| Crystal | Symmetry | System | Theory | Remark | Result |
|---|---|---|---|---|---|
| the reaction Al(C2H5)(acac)* → Al(acac)* + C2H5* on Al-terminated RuAl(100) | - | acac: acetylacetonate | optB88-vdW//rev-vdW-DF2 | the same calculation in rev-vdW-DF2 missed its lab check | activation barrier relative to the adsorbed reactant 1.51 eV |
| Sc on free-standing graphene with an N_4 divacancy (N substituting rim carbons) | - | - | rev-vdW-DF2 on r2SCAN+rVV10 geometries | the same calculation in r2SCAN+rVV10 missed its lab check | E_ads at the most favorable site, referenced to the isolated atom, positive for binding 8.35 eV; transition-state energy for penetration relative to the free atom -7.25 eV; energy at the most stable site relative to an adatom on the pristine sheet -6.80 eV; transition-state energy for passing through the sheet, relative to an adatom on the pristine sheet -5.70 eV |
| GaAs | F-43m | Li_i at a (110) anti-phase boundary (APB), translated along the interface relative to the ideal geometry, total charge +1 | r2SCAN (VASP) | not checked against measurements | segregation energy for the most stable site in the planar fault, with negative values meaning binding 0.040 eV; E_seg at the most stable site near the fault, negative for binding -0.015 eV |
| O in place of one Ti atom in the top plane of the Ti(0001) surface | - | O relaxes off the site | BEEF-vdW on rescaled rev-vdW-DF2 geometries | the same calculation in rev-vdW-DF2 missed its lab check on pure metals; magnetic, but relaxed without spin; metastable, as the impurity lies lower away from the site | substitutional formation energy E_f (μ_O from gaseous H₂O minus H₂, μ_Ti from bulk solid Ti) -2.18 eV; seg. energy (ref. like site at depth 4.5 Å, negative favors this site) -1.14 eV |
| As substituting for Si at the (114)[1-10] symmetric tilt grain boundary in C11b WSi2 | - | one solute atom per 0.82 nm² | RPBE | not checked against measurements | Rice-Wang strengthening energy per solute atom (positive = strengthening, negative = embrittling), solute in its most stable site on either fracture surface -1.36 eV |
| a-Al₂O₃ (7.2 OH/nm²) | - | F atom (bonded to Xe, and to Al of the surface) of intact adsorbed XeF2, θ = 0.90 nm⁻² | HSE06 ΔSCF on r2SCAN+rVV10 geometries | not checked against measurements; one small patch, and a learned potential made the glass; the surface is metastable, as it has a lower form; at best metastable, as a reacted form is lower; less sure, as electrons probably drifted into a level that the hole pulls down | ΔEB(F 1s) relative to Xe-bonded F in XeF₂ gas -0.14 eV |
| CH3C(CH)CH3 adsorbed on Ru(0001) | - | - | optB88-vdW//rev-vdW-DF2 | the same calculation in rev-vdW-DF2 missed its lab check | formation energy (reference species: CH₄(g), H₂(g)) 2.17 eV |
| 6-atom indium cluster on the (111) surface of silicon, each top Si atom capped by one H | - | without surface reaction | r2SCAN+rVV10 | this method missed its lab check; a larger cell may hold a lower, longer shape; the flat form may be barely stable, or a saddle | energy of the heaped or upright form less the flat-lying form -0.59 eV |
| cubic BAs | F-43m | Sn-for-B substitution | r2SCAN with HSE06 band edges | a further charge may be stable; this method missed its lab check | most positive stable charge state 1 e; lowest stable charge state 0.00 e |
| the reaction Ir(cod)(Cp)* → Ir(cyclo[CCHCHCHCH])(cod)* + H* on Ir(111) | - | cod: 1,5-cyclooctadiene | optB88-vdW//rev-vdW-DF2 | this method puts whole depositions too far uphill | energy change of the surface reaction, each species adsorbed on its own -2.65 eV |
| atomic F adsorbed on 4H-SiC(0001), with one H on each top Si atom | - | coverage 1.02 per nm², reacted: on 1 Si, H came loose from the slab, and in the surface 1 Si-H bond opened | HSE06-D3//r2SCAN+rVV10 | not checked against measurements; other products may be lower | adsorption energy with surface reaction, referenced to the gas-phase molecule (exothermic negative) -2.64 eV |
| decomposition of chemisorbed or physisorbed SiF₂ to surface-bound SiF and F on Si/Ti-terminated Ti₅Si₃(0001) | - | - | harmonic transition-state theory on rev-vdW-DF2 | this method missed its lab check on barriers; the program warned about an electronic state; the barrier may be too low, as DFT didn't follow the whole path | 200 °C forward rate constant, log10(k/s⁻¹) 7.9; 300 °C forward rate constant, log10(k/s⁻¹) 8.9; 400 °C forward rate constant, log10(k/s⁻¹) 9.6; log10 of the reverse rate constant in s⁻¹ at 300 °C, per site at unit coverages 2.9; log10 of the fraction of gas-phase collisions with the surface that lead to reaction at 300 °C 0.0 |
| freestanding 2H-phase MoS₂ monolayer with one Mo atom replaced by Ta under 2% in-plane biaxial tension | - | - | r2SCAN+rVV10 | such values missed their lab check | (+1/0) defect level above the top of the valence band -0.27 eV; donor ionization energy (+1/0) 1.56 eV; absolute (+1/0) transition level (vacuum level = 0) -6.29 eV; acceptor ionization energy (0/-1) 0.49 eV; (0/-1) defect level below the bottom of the conduction band 0.81 eV; absolute (0/-1) transition level (vacuum level = 0) -5.53 eV |
| aqueous [Ru(C3H5O3)(H2O)4]²⁺ | - | octahedral, doublet, ligand bound by 1 alcohol OH and 1 carboxyl O, protonated at coordinated alcohol O; ligand, in any protonation state: L-lactate | B3LYP-D4/C-PCM with 12 explicit outer waters | a structure keeps a stray imaginary mode | average bond distance between Ru and the carboxyl O of the ligand 1.993 Å; mean bond length from Ru to the ligand's alcohol OH 2.071 Å; Ru–water bond distance (avg.) 2.062 Å; hydrogen-bond number NHB (donor: solute, acceptor: outer waters) 9; total number of HBs accepted from the outer solvating waters 1 |
| amorphous mixed oxide of indium, gallium and zinc in the atomic proportions 1:2:1 | - | Zn atom (neighbours O at 1.91, 1.95 and 2.00 Å; H at 1.70 Å; nearest metal Ga at 2.85 Å; 1.7 Å from the defect) at an O vacancy holding one H (charge +1; as H on metal; the missing O was bonded to 1 Ga and 3 Zn; nearest metals Zn at 1.7 Å, Zn at 1.9 Å, Zn at 2.1 Å, Ga at 2.7 Å and In at 3.5 Å) | r2SCAN meta-GGA | such values missed their lab check; a learned potential made the glass | zinc-67 quadrupolar coupling C_Q 19.1 MHz; electric field gradient asymmetry parameter 0.87 |
| unfunctionalized Cu₂O(111) | - | ordered monolayer of the amine C8H19N (R-NH2 → RNH2*, R = octyl), packing density 4.84 molecules/nm², 3 per supercell | rev-vdW-DF2 | this kind of calculation missed its lab check; a non-stoichiometric surface may be more stable; not every molecule is bonded to the surface; includes a rearrangement of the surface | film thickness from the topmost atom of the uncoated substrate to the topmost atom of the monolayer, ignoring hydrogen 10.0 Å |
| La-doped ferroelectric HfO₂ (Pca21, 6.25% cation substitution, 1.56% of O sites vacant for charge compensation) with dopants filling adjacent (001) cation planes one after another | - | polarization flipped uniformly in a stress-free Hf₃₀La₂O₆₃ cell, Pbcm route with oxygen moving to the other side of the cation planes | DFT-LDA | the same calculation in r2SCAN+rVV10 missed its lab check; real films switch at far lower fields | intrinsic coercive field for forward switching, from the steepest slope of the energy path 17.1 MV/cm; homogeneous-switching coercive field from the path's steepest slope, backward 17.1 MV/cm |
| single Cu adatom on suspended single-layer 1H-MoS₂ containing one S vacancy in its upper face, at 2% biaxial tension | - | TS for passing through the sheet | r2SCAN+rVV10 | - | h above the central plane of the sheet -1.41 Å; net Bader charge of Cu 0.35 e; Hirshfeld atomic spin moment, Cu 0.02 μB; total magnetic moment 1 μB; shortest copper–sulfur distance 2.08 Å; shortest copper–molybdenum distance 2.60 Å |
| amorphous GaZnO_x (Ga/Zn = 2/1) | - | Zn atom (bonded to 4 O; 2.09 Å from the defect) at an O vacancy holding one H (charge +1; as H on metal; the missing O was bonded to 2 Ga and 2 Zn; nearest metals Ga at 1.8 Å, Zn at 2.1 Å, Ga at 2.4 Å, Zn at 2.6 Å and Ga at 3.4 Å) | LAK on r2SCAN geometries | such values missed their lab check; a learned potential made the glass; the sign means little, as η is near 1 | zinc-67 quadrupolar coupling C_Q 29.5 MHz |
| pristine Mo(110) | - | ordered monolayer of the sulfonic acid C18H38O3S (R-SO3H → RSO3* + ½ H2, R = octadecyl), packing density 4.77 molecules/nm², 1 per supercell | rev-vdW-DF2 | this kind of calculation missed its lab check | film thickness from the topmost atom of the uncoated substrate to the topmost atom of the monolayer, ignoring hydrogen 22.1 Å |
| reaction Al(C2H5)2(acac)* → Al(C2H5)(acac)* + C2H5* on Al/Ir-terminated IrAl(110) | - | acac: acetylacetonate | r2SCAN+rVV10//rev-vdW-DF2 | the same calculation in rev-vdW-DF2 missed its lab check | apparent activation energy relative to the gas-phase reactant -2.12 eV |
| cubic BP | - | Fe-for-B substitution | r2SCAN with HSE06 band edges | less sure for a partly filled d or f shell; this method missed its lab check | (+1/0) defect level above the top of the valence band 0.85 eV; donor ionization energy (+1/0) 1.12 eV; acceptor ionization energy (0/-1) 1.77 eV; (0/-1) defect level below the bottom of the conduction band 0.19 eV |
| ScAl₇N₈ | Cm | Zn-for-Sc substitution, atomically ordered alloy | DD-RSH-CAM | this method missed its lab check on levels | 300 K emission peak width (FWHM) for capture of a CBM electron by the 0 charge state 0.61 eV |
| NiSi | Pnma | isolated 0.84 nm thick (001) slab, 12 atomic layers, Si termination top and bottom, bulk-truncated d12(Si–Ni) = 0.59 Å, ordered H adatoms (5.9 nm⁻²) on the top face only, 300 K, I ∥ [100] | r2SCAN meta-GGA | not checked against measurements; for the clean film: a slightly lower magnetic state may exist | ballistic conductance normalized to the clean-film value in the same crystallographic direction 0.715 |
| gas-phase dissociative ionization e⁻ + MoCp2(OMe) → MoCp2⁺ + OCH3 + 2 e⁻ | - | - | ωB97M-V//ωB97X-D3(BJ) | not checked against measurements | minimum energy thermochemically required for the reaction at 0 K 8.50 eV |
| SiI₃(ads) → SiI₂(ads) + I(ads) on TiSi(210) (Si termination, b < c < a setting) | - | - | rev-vdW-DF2 | not checked against measurements; an adsorbate has partly split; a bond is so stretched that an adsorbate may be little more than its pieces | energy change of the surface reaction, each species adsorbed on its own -0.44 eV |
| the aqueous cleavage of the Si-Si bond of SiH(SiH3)2-SiH3 (a cluster model of silicon) by NH2O⁻ | - | 3 further explicit waters, etchant at 1 mol/L, associative path | ωB97M-V/SMD//B3LYP-D4 | this method missed its lab check; the change with temperature is unreliable | maximum Gibbs energy rise from the reactants or any minimum to a later transition state at 80 °C 74.8 kJ/mol; log10 of the pseudo-first-order Eyring rate constant per bond in s⁻¹ at 80 °C and 1 mol/L etchant 1.8 |
| aqueous [CoF2(OH)(H2O)3]⁻ | - | octahedral, quartet | B3LYP-D4/C-PCM with 12 explicit outer waters | - | d_avg(Co–F) 2.089 Å; average Co–OH bond length 2.047 Å; Co–water bond distance (avg.) 2.200 Å; hydrogen-bond number NHB (donor: solute, acceptor: outer waters) 7; total number of HBs accepted from the outer solvating waters 9 |
| GaN | - | Ir interstitial, total magnetic moment 1 μB for q = +2 and 0 μB for q = +1 | HISS | one charge is never the lowest (negative U) | mass-weighted structural difference ΔQ = (Σ mi ΔR_i²)^½ between charge states +2 and +1 1.57 amu^½ Å; largest single-atom relaxation between charge states +2 and +1 0.12 Å |
| non-crystalline Si₃N₄ with areal densities of 4.3 F and 4.3 NH per square nanometre | - | inhibitor layer of (dimethylamino)trimethylsilane (bound by SiMe3(NMe2) → SiC3H9* + C2H6N*, opening a bond of the surface), simulation cell cross-section 1.16 nm² | rev-vdW-DF2//r2SCAN+rVV10 | r2SCAN+rVV10 missed its lab check on layers' densities and losses; another form might fill its gaps; one patch of a glass that a learned potential made; the slab has a lower form; this layer may not form | reaction energy per added molecule from 0 to 0.9 per nm² -0.73 eV; reaction energy per added molecule from 0.9 to 1.7 per nm² 1.30 eV |
| amorphous In-Ga-Zn oxide (In:Ga:Zn = 5:1:6) | - | In atom (bonded to 5 O; to 6 O without the defect; 2.34 Å from the defect) at an O vacancy (charge 0; the missing O was bonded to 3 In and 1 Zn; nearest metals In at 1.5 Å, Zn at 1.8 Å, In at 2.3 Å, In at 2.9 Å and Zn at 3.3 Å) | HSE06 on r2SCAN geometries | such values missed their lab check, which had only other elements; a learned potential made the glass | nuclear quadrupole interaction constant C_Q(¹¹⁵In) 271 MHz |
| gas-phase electron-impact dissociative ionization SiF₃(OAc) + e⁻ → F⁺ + SiF₂(OAc) + 2e⁻ | - | - | PBE0-D3(BJ)//ωB97X-D3(BJ) | not checked against measurements | minimum energy thermochemically required for the reaction at 0 K 24.14 eV |